Hf4FeAl2O in P-3m1
functional: PBEsol+DMFT
largest long-lived d-shell local moment in the paramagnetic state: 0.304 Bohr magnetons
largest equal-time local magnetic moment of any d shell: 1.710 Bohr magnetons
quasiparticle mass enhancement: 1.132

Sc3TiP2 in P63/mmc, pressurized to 6 GPa
functional: PBEsol+DMFT
largest long-lived d-shell local moment in the paramagnetic state: 0.403 Bohr magnetons
largest equal-time local magnetic moment of any d shell: 1.780 Bohr magnetons
quasiparticle mass enhancement: 1.217

CuInNiSn2 in P3m1
functional: PBEsol+DMFT
largest long-lived d-shell local moment in the paramagnetic state: 0.039 Bohr magnetons
largest equal-time local magnetic moment of any d shell: 0.947 Bohr magnetons
quasiparticle mass enhancement: 1.107

MnPd4 in P-1, under uniaxial strain of -0.5% in the [010] direction
functional: PBEsol+DMFT
largest long-lived d-shell local moment in the paramagnetic state: 4.142 Bohr magnetons
largest equal-time local magnetic moment of any d shell: 4.214 Bohr magnetons

PtCoAl in P-62m
functional: PBEsol+DMFT
largest long-lived d-shell local moment in the paramagnetic state: 0.761 Bohr magnetons
largest equal-time local magnetic moment of any d shell: 1.477 Bohr magnetons
quasiparticle mass enhancement: 2.703

CrRh6Sn in P4/mmm
functional: PBEsol+DMFT
largest long-lived d-shell local moment in the paramagnetic state: 0.929 Bohr magnetons
largest equal-time local magnetic moment of any d shell: 2.303 Bohr magnetons
quasiparticle mass enhancement: 1.477

MnRhSi2 in P21, on the lattice of MnCoSi2
functional: PBEsol+DMFT
largest long-lived d-shell local moment in the paramagnetic state: 0.442 Bohr magnetons
largest equal-time local magnetic moment of any d shell: 1.815 Bohr magnetons
quasiparticle mass enhancement: 1.456

YMn2PbSi in I4mm, keeping the YMn2GeSi lattice
functional: PBEsol+DMFT
largest long-lived d-shell local moment in the paramagnetic state: 1.753 Bohr magnetons
largest equal-time local magnetic moment of any d shell: 2.494 Bohr magnetons